## MgPb in Pmma, no. 51, (001) surface, slab thickness = 21.4 Å
LDA results
remark: doubtful: it includes the strain energy of another functional's geometry
specific surface energy: 0.55 J/m2

## CdAl in R-3m, no. 166, (10-10) surface, slab thickness = 3.4 Å
PBE results
remark: doubtful: it includes the strain energy of another functional's geometry
specific surface energy: 0.55 J/m2

## cadmium (Cd) in I4/mmm, no. 139, (110) surface, slab thickness = 13.6 Å
PBEsol results
specific surface energy: 0.36 J/m2
experiment: Cd (phase not stated): mean surface energy = 0.67 J/m² (573 K)

## mercury sulfide (HgS) in P6_3mc, no. 186, (10-10) surface, slab thickness = 10.8 Å
PBE results
remark: doubtful: it includes the strain energy of another functional's geometry
specific surface energy: 0.24 J/m2

## LuNi4P2 in P42/mnm, (001) surface, 5.3 Å film
PBE results
remark: doubtful: it includes the strain energy of another functional's geometry
specific surface energy: 1.85 J/m2

## Al4P3As in Cm, (010) surface, 9.8 Å film
rev-vdW-DF2 results
remark: doubtful: it includes the strain energy of another functional's geometry
specific surface energy: 1.04 J/m2

## TiW in P2_1/m, no. 11, (001) surface, slab thickness = 10.3 Å
PBEsol results
specific surface energy: 2.53 J/m2

## NbVAs4 in Cm, (010) surface, 10.1 Å film
PBE results
specific surface energy: 1.46 J/m2

## ordered Ga0.25Al0.75Sb in R3m, no. 160, (11-20) surface, slab thickness = 10.9 Å
PET-OMat-S (machine-learned potential) results
specific surface energy: 0.52 J/m2

## LiBaBi in P-62m, no. 189, (10-10) surface, slab thickness = 14.5 Å
PBEsol results
remark: doubtful: it includes the strain energy of another functional's geometry
specific surface energy: 0.59 J/m2

## GaSbP2 in Ima2, no. 46, (010) surface, slab thickness = 9.6 Å
PBEsol results
specific surface energy: 0.39 J/m2

## PdNi in R-3m, no. 166, (11-20) surface, slab thickness = 8.0 Å
PBE results
remark: doubtful: it includes the strain energy of another functional's geometry
specific surface energy: 1.89 J/m2

## chalcopyrite copper gallium sulfide in I-42d, no. 122, (110) surface, slab thickness = 7.6 Å
PET-OMat-S (machine-learned potential) results
specific surface energy: 0.42 J/m2

## Co3Se4 in C2/m, (001) surface, 10.6 Å film
PET-OMat-S (machine-learned potential) results
specific surface energy: 1.03 J/m2

## niobium (Nb), (110) surface, slab thickness = 9.3 Å
PET-OMat-S (machine-learned potential) results
specific surface energy: 1.99 J/m2
experiment: Nb (Im-3m): mean surface energy = 2.1 J/m² (high temperature, printed temperature unit doubtful)

## chalcopyrite copper gallium diselenide in I-42d, no. 122, (110) surface, slab thickness = 6.0 Å
PBE results
specific surface energy: 0.30 J/m2

## NaCl-type yttrium bismuthide, (001) surface, slab thickness = 12.7 Å
PBE results
specific surface energy: 0.47 J/m2

## Li5Al4 in P-3m1, (10-10) surface, 11.5 Å film
PBE results
remark: doubtful: it includes the strain energy of another functional's geometry
specific surface energy: 1.01 J/m2

## Al2InGa3Sb6 in P31m, (10-10) surface, 19.7 Å film
PW91 results
remark: doubtful: it includes the strain energy of another functional's geometry
specific surface energy: 0.43 J/m2

## TiTaAl4 in Amm2, (010) surface, 3.9 Å film
optB88-vdW results
remark: doubtful: it includes the strain energy of another functional's geometry
specific surface energy: 1.84 J/m2

## ordered SrHf0.5Ti0.5O3 in I4/m, no. 87, (100) surface, slab thickness = 8.4 Å
PBEsol results
specific surface energy: 1.22 J/m2

## TiTaSiGe in Pmn2_1, no. 31, (100) surface, slab thickness = 7.0 Å
PET-OMat-S (machine-learned potential) results
specific surface energy: 1.60 J/m2

## PtNi2Al3 in Cmmm, no. 65, (100) surface, slab thickness = 8.3 Å
rev-vdW-DF2 results
remark: doubtful: it includes the strain energy of another functional's geometry
specific surface energy: 1.53 J/m2

## TiCo2Al in P4/mmm, no. 123, (110) surface, slab thickness = 6.2 Å
LDA results
remark: doubtful: it includes the strain energy of another functional's geometry
specific surface energy: 2.23 J/m2